r2SCAN+rVV10 predicts that the band of the rock of CH3 bonded to C (mixed with the C-C stretch of CH3 bonded to C; the 3rd highest in wavenumber of 5 such; 5 modes per cell) at the reacting site after the step Si-H* + Mo(NtBu)2(NMe2)2 → Si-Mo(NtBu)2(NMe2)* + HNMe2 on H-terminated Si(100)-(2×1) (one H per dimer atom) (1.2 nm² supercell) (remark: not checked against measurements; the product may have lower forms) has an IR intensity per cell with the field normal to the surface of 0.1 km/mol. r2SCAN+rVV10//rev-vdW-DF2 predicts that the reaction CH3C(O)2CHC(CH3)O* → acac* + O* on Rh(100) (acac: acetylacetonate) (remark: the same calculation in rev-vdW-DF2 missed its lab check) has an activation energy from the adsorbed reactant of 0.34 eV. B2GP-PLYP-D3(BJ)//ωB97X-D3(BJ) predicts that the gas-phase ion-pair formation e⁻ + HfF3(NMe2) → HfF3⁻ + NMe2⁺ (rearranged) + e⁻ (remark: not checked against measurements) has a thermodynamic threshold energy at 0 K of 8.70 eV. binary-encounter-Bethe (BEB) theory on G0W0 levels//ωB97X-D3(BJ) gives gaseous Hf(OH)2 (name: dihydroxohafnium) (remark: not checked against measurements) a total ionization cross section at an incident electron energy of 50 eV of 9.59 Å², a total ionization cross section at an incident electron energy of 70 eV of 9.87 Å², a total ionization cross section at an incident electron energy of 100 eV of 9.51 Å², a total ionization cross section at an incident electron energy of 200 eV of 7.59 Å², a total ionization cross section at an incident electron energy of 500 eV of 4.52 Å² and a total ionization cross section at an incident electron energy of 1000 eV of 2.76 Å². DD-r2SCAN predicts that a P atom occupying a Ge lattice site in alpha-quartz GeO2 in P3121 (total magnetic moment 1 μB for q = 0 and 0 μB for q = -1) (remark: one charge is never the lowest (negative U); such values missed their lab check) has a FWHM at 0 K of the luminescence from electron capture by a centre of charge 0 of 0.54 eV and an emission FWHM at 0 K for hole capture in charge state -1 of 0.54 eV. binary-encounter-Bethe (BEB) theory on G0W0 levels//ωB97X-D3(BJ) gives gaseous SbCl2(NiPr2) (name: dichloro(diisopropylamido)antimony) (remark: not checked against measurements) a total ionization cross section at an incident electron energy of 70 eV of 31.2 Å², a total ionization cross section at an incident electron energy of 100 eV of 29.9 Å², a total ionization cross section at an incident electron energy of 200 eV of 23.2 Å², a total ionization cross section at an incident electron energy of 500 eV of 13.3 Å² and a total ionization cross section at an incident electron energy of 1000 eV of 8.01 Å². GGA-PBEsol predicts that the ledge along [0001] on the (10-10)-oriented surface of Co in P63/mmc (one-layer step derived from non-reconstructed vicinal (4-1-30), 8.6 Å terraces capped by a narrowly spaced plane pair, energetically preferred edge termination at the PBEsol level, its lowest-coordination site being Co with 7 nearest neighbors, mean value for Co atoms having 8 neighbors inside a 2.92 Å radius) has an outward displacement from the bulk position normal to the vicinal surface of -0.06 Å, an average bond length change relative to bulk of -1.1 %, an occupied d-band center relative to the Fermi level of -2.08 eV and a site-resolved magnetic moment of 1.79 Bohr magnetons. PBEsol on r2SCAN geometries predicts that Sb on Al's site in Mo3Al in Pm-3n (remark: not checked against measurements) has a dissolution energy of Sb with elemental bulk Sb and Al as reference states of 1.05 eV. transition-state theory on r2SCAN+rVV10 gives the reaction Si-O + H2S → Si-SH + H-O of one molecule with one Si-O bond in phosphosilicate glass with one P to eight Si (modelled as Si32P4O74) (at one 1.63 Å bond picked for a low transition state, with the attacked Si bonded to 4 O, and the leaving O to 2 Si at an angle of 127° to the bond) (remark: not checked against measurements; the glass is a bond-switching model; no tunnelling or back reaction) a log₁₀(k0/s⁻¹) at 25 °C, with the zero-point term absorbed into the prefactor k0 of 13.1, a decadic logarithm of the rate coefficient in s⁻¹ for a molecule in the site neighbouring the bond at 400 °C of 2.2, a log10 of the number of reactions per bond per second at 400 °C when equilibrated with the gas at 1 bar of -2.7, a log₁₀(k0/s⁻¹) at 400 °C, with the zero-point term absorbed into the prefactor k0 of 12.4, a decadic logarithm of the rate coefficient in s⁻¹ for a molecule in the site neighbouring the bond at 900 °C of 6.3 and a log10 of the number of reactions per bond per second at 900 °C when equilibrated with the gas at 1 bar of 0.8. r2SCAN meta-GGA gives N migration by the interstitial mechanism in Ni3Al in Pm-3m (at the highest saddle for diffusion in three dimensions, N next to 3 Ni and 1 Al) (remark: run without spin, though r2SCAN would give the crystal moments) a N Bader charge of -1.25 e and a N Bader volume of 8.9 Å³. r2SCAN+rVV10 gives a single Na atom adsorbed on the pristine β-Mo2N(001) surface (remark: this method missed its lab check on barriers; the slab's magnetism may be an artefact) a lowest hopping diffusion barrier of 0.137 eV. RPBE predicts that diffusion of the interstitial N along the coincidence interface of tetragonal MoSi2(110) with N-terminated TiN(111) (commensurate 4:9 interface supercell, rotated 0.1°, TiN strained 0.9%/0.6%) (remark: the same calculation in r2SCAN missed its lab check; an idealized interface) has a migration energy along [-111] of 1.38 eV, a migration barrier in the plane, perpendicular to [-111] of 1.38 eV, a migration barrier along the easiest direction, referenced to bulk of 0.51 eV and a migration barrier in the easiest direction minus the bulk's, plus the segregation energy of -2.40 eV. r2SCAN meta-GGA gives a S atom occupying an O lattice site in ordered Hf0.5Zr0.5O2 in Pc (on the O sublattice with 2 Hf and 2 Zr neighbours, average bond length 2.19 Å, total magnetization 0 μB for q = +4 and 1 μB for q = +3, in a metastable structure at q = +3) (remark: it has rearranged away from the named sites; one charge is never the lowest (negative U); such energies were too low in their lab check) a vertical photoluminescence energy for electron capture at charge +4 of 0.55 eV. RPBE//r2SCAN+rVV10 gives the reaction O-H* + Ta(NtBu)(NMe2)3 → O-Ta(NtBu)(NMe2)2* + HNMe2 (first ligand exchange) on hydroxylated α-phase Al2O3(0001) at 15.3 bridging OH per nm² (1.37 nm² surface cell) (remark: not checked against measurements; other bonds change too) a net energy change from isolated reactants to isolated products of 0.23 eV. harmonic transition-state theory on RPBE//rev-vdW-DF2 predicts that the reaction MoO2(acac)2* → MoO2(CH3C(O)CHC(CH2)O)(acac)* + H* on Mo(111) (acac: acetylacetonate) has a log10(kf/s⁻¹) at 200 °C of 10.4, a log10(kf/s⁻¹) at 300 °C of 10.8, a log10(kf/s⁻¹) at 400 °C of 11.1, a lg(k_rev/s⁻¹) at 300 °C, site-normalised, unit coverages of 5.9 and a log10 of the reaction probability per gas-surface collision at 300 °C of 0.0. rev-vdW-DF2//r2SCAN+rVV10 gives iPrOH adsorbed on hydroxylated β-Ga2O3(010), with 5.8 terminal OH and 5.8 bridging OH per nm² (not dissociated, surface concentration 0.73E14 cm-2) (remark: not checked against measurements) a ΔE_ads (negative means binding) of -0.95 eV. r2SCAN+rVV10//rev-vdW-DF2 predicts that the elementary reaction CH2CCHCCH* → CH2CCHC* + CH* on the Sc–Si termination of ScSi(010) (indices for a cell with c < a < b) (remark: the same calculation in rev-vdW-DF2 missed its lab check) has an activation energy from the adsorbed reactant of 1.14 eV and a transition-state level on the energy profile, with the gas-phase reactant as zero of -2.67 eV. r2SCAN on HSE06 geometries gives a Li atom occupying an Al lattice site adjacent to a Ca atom occupying an Al lattice site in wurtzite AlN (charge 0, spin 1/2, about C1 symmetry, nucleus: N with 1 N at 1.39 Å, 2 Al at 1.99 to 2.01 Å, 1 Li at 2.04 Å and 1 Ca at 2.48 Å, with the most spin) (remark: in a test radical the isotropic part was over 25% off the all-electron value) a ¹⁴N isotropic hyperfine coupling constant of 26.9 MHz and a ¹⁴N anisotropic hyperfine constant b (A∥ = a + 2b) of 21.5 MHz. HSE06-D3(BJ) on r2SCAN+rVV10 geometries predicts that a parallel bilayer of CdI2-type ZnBr2 on GaSe in AbbA BcA stacking (stacking listed bottom to top, anions in uppercase, layers strained to a common in-plane lattice constant) (remark: not checked against measurements) has a potential step (top vacuum minus bottom vacuum) of 65.0 mV. HSE06-D3(BJ)//r2SCAN+rVV10 gives the reaction Hf(NMe2)2* + F* + Ga(NMe2)3(g) → Hf(NMe2)3* + GaF(NMe2)2(g) at a top Hf atom (originally bonded to 6 F) on amorphous HfF4 model (surface unit cell of 1.39 nm²) (remark: not checked against measurements; a state may be metastable; one site of one small amorphous model) a reaction energy ΔE for taking up the ligand of 0.45 eV. harmonic transition-state theory on rev-vdW-DF2 gives the elementary step SiCl4* → SiCl3* + Cl* on Mo3Si(110) (Si termination) with CO pre-adsorbed at 3.0 per nm² (1.35 nm² surface supercell) (remark: this method missed its lab check on clean surfaces' barriers; any barrier to entering the layer is left out; DFT didn't follow the whole path; may be too fast, as any rise to the separated fragments isn't counted) a log10 of the reactive sticking probability at 300 °C, assuming no blocking by the layer of -2.8. r2SCAN+rVV10 predicts that the etch step F2(g) → 2 F (each on 1 Ga) (F2 breaking its F-F bond) on bare GaN(10-10) (0.99 nm² cell) (remark: charges from the smooth valence density) has a total Bader charge of the gas-derived atoms in the adsorbed product state of -1.45 e. r2SCAN+rVV10 on rev-vdW-DF2 geometries gives an ordered monolayer of C6H6O (R-OH → RO* + ½ H2, R = phenyl) on clean Al(111) (molecules packed at 4.15 per nm², 2 to a cell) (remark: not checked against measurements) a bare-surface work function Φ0 of 4.15 eV. r2SCAN+rVV10 predicts that the RuO2(110)-supported Rh_5 cluster (bare support) (lowest-energy structure found, unreacted with the surface) (remark: this method missed its lab check; the intact adatom is only metastable; the slab's magnetism may be an artefact) has a binding energy per atom relative to isolated adatoms (positive = bound) of 1.17 eV and an E_(N−1) + E1 − EN (adsorbed clusters and isolated adatom) of 1.67 eV. r2SCAN+rVV10 gives a 3-atom Au cluster on hydroxylated monoclinic HfO2(-111), with 2.3 terminal OH and 2.3 bridging OH per nm² (unreacted with the surface) (remark: this method missed its lab check) a flat-lying to heaped or upright conversion energy of 0.71 eV. DD-RSH-CAM predicts that a Ge atom occupying a Zn lattice site in ordered Mg0.5Zn0.5O in Pmc21 (chemically ordered alloy) (remark: a further charge may be stable) has a maximum stable charge state, q_max of 2 e and a lowest stable charge state of 0.00 e. HSE06 on r2SCAN geometries gives a single Mn atom inserted into an amorphous SiCN:H network with 39 at.% H (averaged over the lowest-energy site in each cell) (remark: not checked against measurements; the glass is a bond-switching model) a trap level Et − Ev (0/+2) of 1.67 eV. HSE06 on r2SCAN+rVV10 geometries gives polar orthorhombic (Pca21) ZrO2 with Sr on 3.12% of the cation sites and Ta on 6.25% of the cation sites (stress-free, one quasi-random Zr29Ta2SrO64 cell, uniform polarization reversal with oxygen crossing the cation planes, through Pbcm) (remark: not checked against measurements) a polarization reversal barrier of 157.0 meV per formula unit. BEEF-vdW on rev-vdW-DF2 geometries predicts that an ordered monolayer of the amine C4H11N (R-NH2 → RNH2*, R = butyl) on bare Ni(111) (4.81 molecules per nm², 1 per cell) (remark: not checked against measurements; uncertain by about 0.2 μB) has an adsorbate-induced shift in the spin moment of the FM slab of -0.2 μB per molecule. DD-PBE0 on HSE06 geometries gives a vacancy on the Y sublattice adjacent to a N atom occupying an O lattice site in cubic Y2O3 in Ia-3 (charge +1, spin 1/2, on the Y site with 6 O at a mean 2.28 Å, about C1 symmetry, nucleus: Y with 6 O at 2.22 to 2.43 Å, 3.62 Å from the atom with the most spin) (remark: the isotropic part lacks core polarization) a ⁸⁹Y isotropic hyperfine coupling constant of 1.25 MHz and a ⁸⁹Y dipolar hyperfine coupling constant T (A∥ = A_iso + 2T) of -0.07 MHz. r2SCAN ΔSCF on r2SCAN+rVV10 geometries predicts that a surface Ge atom (bonded to 2 Ge, and to C of the adsorbate; level with the adsorbate-free surface's top heavy atom) beside reacted CH2 (inserted into a surface Ge-Ge bond) on bare Ge(100), with buckled dimers (p(2×2)) (coverage 0.78 per nm²) (remark: a 3p hole stands in for the 3d one; other products may be lower) has a Ge 3d5/2 BE (vs. E_vac of the adsorbate-free surface, one-point calibration to experiment) of 33.48 eV, a ΔBE(Ge 3d5/2) vs. the substrate peak of -0.32 eV, an initial-state contribution to the Ge 3d5/2 core-level shift relative to the substrate peak of -0.33 eV and a final-state (screening) contribution to the Ge 3d5/2 binding energy shift from the substrate line of 0.01 eV. LAK on r2SCAN geometries gives a Ga atom (bonded to 4 O; 3.28 Å from the defect) at an O vacancy (charge +2; the missing O was bonded to 2 Ga and 1 Zn; nearest metals Zn at 1.8 Å, Ga at 2.1 Å, Ga at 2.6 Å, Zn at 3.0 Å and Ga at 3.3 Å) in amorphous Ga-Zn oxide (Ga:Zn = 2:1) (remark: such values missed their lab check; a learned potential made the glass) a C_Q(⁷¹Ga) of -12.7 MHz.